First-principles data

## a-InGaZnO4 obtained at a quenching rate of 3 K ps⁻¹, O atom (bonded to 1 In and 3 Zn; 2.88 Å from the defect) at interstitial H (charge -1; as a hydroxyl; nearest metals Zn at 2.2 Å, In at 2.6 Å, Ga at 2.6 Å, In at 2.7 Å and In at 2.8 Å)
r2SCAN results
remark: not checked against measurements; a learned potential made the glass; metals trap two of the electrons, and in HSE06 such forms are almost never as stable as charge +1; includes a lasting rearrangement of the glass; without the cell's charged background, about 0.2 eV higher per unit of positive charge; with the core hole its sign may differ
O 1s XPS binding energy shift (initial-state approximation) referenced to the mean of all O sites in the defect-free film: -0.15 eV
initial-state oxygen 1s core-electron binding energy minus that of the same atom without the defect: 0.18 eV

## the reaction RuCl(CO)* → RuCl* + CO* on Ru(0001)
harmonic transition-state theory on optB88-vdW//rev-vdW-DF2 results
remark: the same calculation in rev-vdW-DF2 missed its lab check on barriers
lg(k_fwd/s⁻¹) at 200 °C: 7.7
lg(k_fwd/s⁻¹) at 300 °C: 8.7
lg(k_fwd/s⁻¹) at 400 °C: 9.4
log10 of the backward rate constant in site⁻¹ s⁻¹ at 300 °C and unit coverages: 8.2

## amorphous SiO2 with 4.1 OH per 100 Å² of surface, Mo(CO)6 adsorbed on a full inhibitor layer of 1,2,4-triazole (bound by triazole + OH* → C2H2N3* + H2O; 3.4 per nm²), less one molecule per cell,, 1.45 nm² surface unit cell, gas-phase pressure of 10 Pa
transition-state theory on ωB97M-V//r2SCAN+rVV10 results
remark: not checked against measurements; one patch of a glass that a learned potential made; the slab has a lower form; with estimated vibrations
log10 θeq of the intact molecule at 250 °C, neglecting reactions: -6.2

## adsorbate-free Mo (110) facet, surface Mo atom (bonded to 10 Mo, and to C and Pt of the adsorbate; 0.1 Å above the adsorbate-free surface's top heavy atom; one of 2 alike) beside the adsorbed product of the step Pt(MeCp)Me3 → Pt(MeCp)Me2* + Me*, adsorbed at an areal density of 0.89/nm²
r2SCAN+rVV10 results
remark: the product may have lower forms
shortest Mo–Mo bond length: 2.64 angstrom
longest Mo–Mo bond length: 3.17 angstrom
r(Mo_surf–C_ads): 2.34 angstrom
r(Mo_surf–Pt_ads): 2.68 angstrom

## Si (Fd-3m), interstitial Fe at the extrinsic stacking fault on (111), charge 0, relative to its lowest site in the bulk
PBEsol on rescaled r2SCAN geometries (VASP) results
remark: not checked against measurements
site energy ΔE for 4-fold Si coordination, 0.4 Å from the central plane of the planar defect: 0.057 eV
site energy ΔE for 2-fold Si coordination, 3.1 Å from the central plane of the planar defect: -0.224 eV

## gaseous c-C4F6, name: hexafluorocyclobutene
CCSD(T)//ωB97X-D3(BJ) results
vertical ionization potential: 11.80 eV
adiabatic ionization potential: 11.20 eV
EA (adiabatic): 0.56 eV

## bare, unpassivated (-111) surface of the monoclinic polymorph of ZrO2, surface Zr atom (bonded to 5 O, and to F of the adsorbate; 1.0 Å below the adsorbate-free surface's top heavy atom) beside reacted NF3 (split into NO (with O from the slab, with no bond to the surface) and 3 × F (on Zr)), adsorbed at an areal density of 0.75/nm²
r2SCAN ΔSCF on r2SCAN+rVV10 geometries results
remark: its lab check passed, but had no case like this; other products may be lower; less sure for a transition metal in a compound
XPS chemical shift of Zr 3d5/2 from the substrate component: 0.38 eV
initial-state part of BE(Zr 3d5/2) − BE(substrate Zr 3d5/2): 0.24 eV
Zr 3d5/2 final-state shift vs. the substrate line: 0.14 eV

## freestanding (100)-oriented HfO2 thin film 6 cation layers thick, cut from the ferroelectric orthorhombic Pca2_1 phase, bulk P along [001], HCl surface density of 1 per 25 Å² on each of the two faces
one-shot HSE06 on r2SCAN+rVV10 orbitals and geometries results
remark: not checked against measurements; sensitive to the arrangement of H; the k-mesh can miss a band edge
average bulk-based EA of the two surfaces: 3.00 eV